First-principles data

Within r²SCAN, molybdenum phosphide in Pnma, orthorhombic is found to have a bare Drude plasma energy of 3.42 eV, an unscreened plasma energy (minimum over polarisation directions) of 2.64 eV, a lowest bulk plasmon energy of 22.86 eV, an absorptance averaged over the solar spectrum in the opaque limit of 45 %, a T_lum (film thickness 10 nm) of 23 % and a spectral width of the hyperbolic regime of 0.00 eV.